Calculated properties

PET-OMat-S (machine-learned potential) run on ordered AlP0.2As0.8 in R3m, No. 160, -0.5% (0001) biaxial strain finished: strain energy per atom = 0.571 meV/atom, mean in-plane normal stress in the tension-positive convention = -0.802 GPa
CHGNet 0.3.0 (machine-learned potential) run on CoNi3Si4 in Pm, No. 6, +1.5% (010) biaxial strain (remark: doubtful: it relaxed to a cell whose proportions differ from the given one's by over 8%) finished: strain energy per atom = 1.400 meV/atom, mean in-plane normal stress in the tension-positive convention = 0.942 GPa
MACE-MPA-0 (machine-learned potential) run on Y2PCl3 in P4/mmm, No. 123, -0.75% (100) biaxial strain finished: strain energy per atom = 1.421 meV/atom, mean in-plane normal stress in the tension-positive convention = -1.128 GPa
PBE+D3(BJ) run on ordered GaTe0.5Se0.25S0.25 in P3m1, No. 156, -2.4% (0001) biaxial strain finished: strain energy per atom = 9.383 meV/atom, mean in-plane normal stress in the tension-positive convention = -2.482 GPa
WC run on ordered Ta0.5Nb0.5P in Imm2, No. 44, +1% (100) biaxial strain finished: strain energy per atom = 3.287 meV/atom, mean in-plane normal stress in the tension-positive convention = 3.276 GPa
SevenNet-l3i5 (machine-learned potential) run on LiVF4 in I4_1md, No. 109, +3.6% (100) biaxial strain finished: strain energy per atom = 11.03 meV/atom, mean in-plane normal stress in the tension-positive convention = 3.915 GPa
PBE run on ordered NiSi0.25Ge0.75 in Pm, No. 6, +1% (001) biaxial strain (remark: doubtful) finished: strain energy per atom = 1.965 meV/atom
rigid-ion Morse (force field) run on ordered Sr0.5Ca0.5TiO3 in I-42m, No. 121, -0.8% (001) biaxial strain finished: strain energy per atom = 1.215 meV/atom, mean in-plane normal stress in the tension-positive convention = -2.089 GPa